With r²SCAN ΔSCF, we obtain for the O atom (of those within 4 Å) whose 1s level changes most at interstitial H (charge -1) in amorphous phase of InGaZnO4 (270 K/ps quench) (remark: not checked against measurements; a learned potential made the glass; without the cell's charged background, about 0.2 eV higher per unit of positive charge; some sites aren't minima in HSE06; some sites include a lasting rearrangement of the glass; most sites probably have a lower form) a mean shift in O 1s core-electron binding energy (ΔCEBE) across 32 sites, measured from the oxygen average in the defect-free film of -0.23 eV, an O 1s binding energy minus its mean over O atoms in the defect-free film, lowest of 32 sites of -1.16 eV, a ΔBE(O 1s) relative to the O mean in the defect-free film (max of 32 sites) of 0.45 eV, an O 1s core-level binding energy shift relative to the O average in the defect-free film, averaged over the 3 sites bonded to 1 Ga and 3 Zn of 0.12 eV, an O 1s core-level binding energy shift relative to the O average in the defect-free film, averaged over the 6 sites bonded to 2 In and 1 Ga of -0.18 eV and an O 1s core-level binding energy shift relative to the O average in the defect-free film, averaged over the 3 sites bonded to 1 In and 2 Ga of -0.14 eV.

Calculations on an O atom (neighbours Zn at 1.96 Å (which has 5 O), In at 2.05 Å (5 O), In at 2.07 Å (5 O)) in non-crystalline In–Ga–Zn oxide with [In]:[Ga]:[Zn] = 3:1:2 (quenched structure 4, no defects) with r²SCAN ΔSCF (remark: not checked against measurements; a learned potential made the glass) yield a core-electron binding energy shift ΔCEBE of O 1s from the O mean in the defect-free film of -0.79 eV.